Calculated properties

crystal  space group  system  functional  remark  result
Ta2Cr  I4/mmm  Ti(Cr) center, 1 in 9  r2SCAN  -  D(E) averaged from about 0.4 eV below to about 0.4 eV above EF 1.077 states/eV per atom
Cu7GaAl4  P-1  (001) surface, 6.3 Å film  PBEsol  -  WF 4.6 eV
Fr2WBr6  Fm-3m  -  PBEsol  without LO-TO splitting  highest phonon wavenumber at q = 0 (without LO–TO splitting) 208 cm-1
BaSr3Pd  I4mm  (100) surface, 12.1 Å film  r²SCAN+SOC  -  WF 2.5 eV
Ca3Mg3In2  P-62m  -  PBEsol  -  volume per atom 29 A^3/atom
NdSb2O4I  P4/mmm  -  r2SCAN  -  total magnetic moment per atom 0.4 μB/atom
HoMn2Si2  I4/mmm  (100) surface, 3.8 Å film  r2SCAN  doubtful: the cell isn't fully relaxed  WF 4.0 eV
SrScAgSeTe2  Cmcm  -  HSE06  -  calculated widest DOS gap near the Fermi level EF 1.314 eV; calculated gap between the highest occupied and lowest unoccupied levels 1.314 eV